[r²SCAN] SmThGe2 (Amm2, #38): ΔEf = -0.87 eV/atom
[r²SCAN] Cs2Cd3S4 (C2, #5): ΔEf = -1.03 eV/atom
[r²SCAN] CoCuZnGa (F-43m, #216), spin-unpolarized: atomic volume = 12.0 Å³ per atom
[PBEsol] CsSc3Zr2N6 (P-3m1): magnetic moment = 0.00 Bohr magnetons per atom